Calculated properties

At the r2SCAN level, vanadium substituting for zirconium in hexagonal ZrB2 (zirconium boride) (#191) (remark: not checked against measurements; may not be converged with the cell's size) shows a solution energy (against bulk V and bulk Zr) of 1.87 eV.
At the PBEsol ΔSCF on r2SCAN+rVV10 geometries level, a Mo atom (bonded to 2 O and 2 Cl, and to O of the surface) of intact adsorbed MoO2Cl2 on aminated m-HfO2(001) surface with bridging NH2 and bridging OH coverages of 3.8 and 3.8 nm⁻², respectively (0.95 nm⁻² coverage) (remark: its lab check passed, but had no case like this; the surface is metastable, as it has a lower form; its calibration, in a metal, may not carry over; less sure, as electrons probably drifted into a level that the hole pulls down; functionals disagree widely; less sure for a transition metal in a compound) shows a core-level Mo 3d5/2 binding energy (from the vacuum level of the adsorbate-free surface, calibrated to one measured line) of 236.34 eV.
At the PBEsol on rescaled r2SCAN geometries level, a free-standing 1.87 nm thick (110) film of TaN (Fm-3m) (12 atomic layers, 300 K, current along [001]) (remark: not checked against measurements) shows a ballistic conductance per width (Fermi level shifted by -0.2 eV) of 17.1 G₀/nm, a ballistic conductance per width (Fermi level shifted by -0.1 eV) of 15.9 G₀/nm, a ballistic conductance per width (Fermi level shifted by +0.1 eV) of 15.2 G₀/nm and a ballistic conductance per width (Fermi level shifted by +0.2 eV) of 14.3 G₀/nm.
At the harmonic transition-state theory on r2SCAN+rVV10//rev-vdW-DF2 level, the reaction RuH2(PF3)4* → RuH2(PF3)3* + PF3* on Al-terminated RuAl(100) precovered with 13.6 H per nm² (1.61 nm² cell) (remark: the same calculation in rev-vdW-DF2 missed its lab check on clean surfaces' barriers; any barrier to entering the layer is left out; only an estimate, as no saddle converged; may be too fast, as any rise to the separated fragments isn't counted) shows a log10 of the reaction probability per collision from the gas (300 °C, if the layer doesn't block it) of 0.0.
According to r2SCAN+rVV10, Sb on Bi's site in free-standing monolayer BiOCl has a most stable charge with Fermi level in mid gap of 0.00 e.
At the ωB97X-D3(BJ) level, the gas-phase conversion of Zr(CH3O)2Cl2 to Zr(CH3O)3Cl via protonolysis by CH3OH with release of HCl shows a Zr-O distance (new bond in the first product) of 1.91 Å, a Zr-O Mayer bond order (new bond in the first product) of 0.92, a Hirshfeld charge on the Zr in the first product of 0.81 e, a H-Cl distance (new bond in the second product) of 1.28 Å and a H-Cl Mayer bond order (new bond in the second product) of 0.99.
At the HSE06 ΔSCF on r2SCAN+rVV10 geometries level, a C atom (bonded to 3 C and Ru) of intact adsorbed Ru(EtCp)2 on clean β-Si3N4(0001) surface (0.67 nm⁻² coverage) (remark: not checked against measurements; the surface is metastable, as it has a lower form; partly dissociated, with a bond stretched by over 18%; less sure, as electrons probably drifted into a level that the hole pulls down) shows a core-level C 1s binding-energy shift (relative to C bonded to 3 C and Ru in gaseous Ru(EtCp)2) of 1.06 eV.
At the r2SCAN+rVV10 level, the ligand transfer Cl* + Hdmae → dmae* + HCl (dmae = 2-dimethylaminoethoxide), which hands dmae to a top Cu atom (originally bonded to 3 Cl) on CuCl(110) facet (in-plane supercell area: 1.60 nm2) (remark: the saddle may be that of another motion; the whole slab distorted, so it may not be the real surface) shows a N-Cu distance at the transition state (a bond that the reaction forms) of 1.99 Å, a H-Cl distance at the transition state (a bond that the reaction forms) of 1.30 Å, a H-O distance at the transition state (a bond that the reaction breaks) of 2.48 Å, a Cl-Cu distance at the transition state (a bond that the reaction breaks, shortest of 3) of 2.36 Å, a Cl-Cu distance at the transition state (a bond that the reaction breaks, longest of 3) of 4.52 Å and a lower bound on the transition state's imaginary frequency of 276 cm-1.
According to r2SCAN+rVV10, a rearranged, initially bare m-ZrO2(001) slab with O replaced at an areal density of 0.9 nm⁻² by 2 Br per O (in-plane supercell area: 1.07 nm2) (remark: from a provisional projection) has a mean ICOHP of the intact back bonds to O before the modification (surface Zr bonded to 1 Br of the added atoms) of -4.67 eV and a mean ICOHP of the intact back bonds to O after the modification (surface Zr bonded to 1 Br of the added atoms) of -4.85 eV.
At the r2SCAN level, Li_Ga-S_O in β-Ga2O3 (q = +2, sites: Ga (6 O at 1.94–2.07 Å) and O (4 Ga at 1.87–2.07 Å)) (remark: such values missed their lab check) shows an initial-state O 1s binding-energy shift from the perfect crystal (one atom 4.0 Å from the defect's centre) of 0.79 eV.
According to harmonic transition-state theory on optB88-vdW//rev-vdW-DF2, AlCl3* → AlCl2* + Cl* on NiAl(110) (Al/Ni-terminated) with 1.2 nm⁻² of preadsorbed N,N'-diisopropylacetamidinate (1.64 nm² cell, iPr-amd: N,N'-diisopropylacetamidinate) (remark: the same calculation in rev-vdW-DF2 missed its lab check on clean surfaces' barriers; the barrier may be too high, as the path starts above the reactants' lowest state; may be too fast, as any rise to the separated fragments isn't counted) has a log10 of the forward rate constant in s⁻¹ (200 °C) of 8.3, a log10 of the forward rate constant in s⁻¹ (300 °C) of 9.1, a log10 of the forward rate constant in s⁻¹ (400 °C) of 9.6 and a log10 of the reaction probability per collision from the gas (300 °C, if the layer doesn't block it) of 0.0.
At the TASK on r2SCAN geometries level, SiGe (F-43m) with Tl replacing 1.56% of the Si atoms (3.7×10²⁰ cm⁻³) (ordered alloy, periodically repeated neutral dopants, lattice constants fixed at the undoped r2SCAN values, no SOC) (remark: not checked against measurements) shows a band velocity relative to the undoped band's (corrected for the array's band folding, at the Fermi surface) of 0.89, a spectral weight kept by the unfolded band (at the Fermi surface) of 72 %, a share of the band on Tl (at the Fermi surface) of 6.9 % and a share of the band on the replaced atom before doping (at the Fermi surface) of 0.6 %.